Simulation summary

With rev-vdW-DF2, we obtain for CH3F adsorbed on Si/Ti-terminated Ti5Si3(0001) (remark: the program warned about an electronic state) a zero-point energy change on adsorption (ΔZPE) of 0.04 eV, a q_Bader(ads) of -0.04 e, a Δφ on adsorption at 1.44 nm² per adsorbate of -0.54 eV and a highest unscaled harmonic adsorbate frequency ω_max of 3083 cm⁻¹.